When FeLi2O3 (C2, monoclinic) (element: Fe) is calculated with PBEsol+U+V (U and V by linear response), the band gap by PBEsol+U+V is 1.06 eV.
When Ag2Mg3 (P4132, cubic) is calculated with r²SCAN, the formation energy is -0.13 eV per atom.
When Br6CsN2Ta (R3m, rhombohedral) is calculated with r2SCAN+rVV10, the calculated band gap is 2.22 eV.
When Bi3TiZr4 (Cmcm, orthorhombic) is calculated with GGA-PBE, the formation energy is -0.26 eV per atom.